DFT results

zinc-blende ZnTe, vacancy-aluminum pair (V_Zn–Al_Zn), charge -1, Cs symmetry, local vibrational mode: the highest of 3, mainly a stretch of Te-Al | PBEsol at r2SCAN's lattice | ω_harm (64-site cell, 1 k-point): 315 cm⁻¹
clean Mo(110), band of the rock of CH3 bonded to Mo and Si (the 2nd highest in wavenumber of 3 such; 2 modes per cell) at the reacting site before the step Cl* + SiMe3* → SiMe3Cl (earlier: SiMe3Cl dissociates at its bond to Cl), 1.1 nm² supercell | DFT (PBEsol) (remark: such values missed their lab check in r2SCAN+rVV10) | intensity-weighted band center in the harmonic approximation: 730 cm⁻¹
monoclinic zirconia (P21/c), yttrium-nitrogen pair (Y_Zr–N_O), charge +4, at a 3-fold site of O, C1 symmetry, local vibrational mode: the highest of 3, mainly a stretch of O-N | PBEsol at r2SCAN's lattice (remark: its lab check passed, but had no case like this; the structure may be metastable in r2SCAN) | harmonic vibrational wavenumber: 1322 cm⁻¹
α-cristobalite SiO2(101) with 4.9 single silanols per nm², band of the bend of OH bonded to Hf and Si (mixed with the Si-O stretch of OH bonded to Si; one mode per cell) at the reacting site before the step O-Hf(OMe)3* → O-HfH(OMe)2* + H2C=O (earlier: Hf(OMe)4 monomer binds at O-H and loses OMe as MeOH), 1.6 nm² cell | rev-vdW-DF2 (remark: such values missed their lab check in r2SCAN+rVV10) | ω_harm: 940 cm⁻¹
hydroxylated monoclinic HfO2(001), with 7.6 bridging OH per nm², band of the bend of OH bonded to two Hf (the highest in wavenumber of 3 such; 4 modes per cell), 1.1 nm² cell | rev-vdW-DF2 (remark: such values missed their lab check in r2SCAN+rVV10) | intensity-weighted band center in the harmonic approximation: 1104 cm⁻¹
clean Ir(111), band of the antisymmetric deformation of CH3 bonded to C (4 modes per cell) at the reacting site before the step ZnEt* → Zn* + Et* (earlier: ZnEt2 dissociates at its bond to Et), 1.0 nm² supercell | r2SCAN+rVV10 (remark: such values missed their lab check in r2SCAN+rVV10; noisy force constants) | intensity-weighted band center in the harmonic approximation: 1456 cm⁻¹ | ω_harm (D in place of H): 1056 cm⁻¹
β-Si3N4(0001) with 6.0 NH2 and 6.0 NH per nm², band of the N-C stretch of CH2 bonded to C and N (mixed with the C-C stretch of CH3 bonded to C; rock of CH3 bonded to C; the lower in wavenumber of 2 such; one mode per cell) at the reacting site before the step N-Hf(NH2)(NEtMe)2* + NH3 → N-Hf(NH2)2(NEtMe)* + HNEtMe (earlier: Hf(NEtMe)4 binds at N-H and loses NEtMe as HNEtMe, then NH3 replaces the grafted group's NEtMe with NH2, releasing HNEtMe), 1.5 nm² cell | DFT (PBEsol) (remark: such values missed their lab check in r2SCAN+rVV10) | ω_harm: 875 cm⁻¹
cubic Y2O3 (Ia-3), N on O's site next to Si on Y's site, charge -2, C1 symmetry, local vibrational mode: the highest of 3, mainly a stretch of Si-N | PBEsol at r2SCAN's lattice (remark: its lab check passed, but had no case like this) | harmonic vibrational wavenumber: 835 cm⁻¹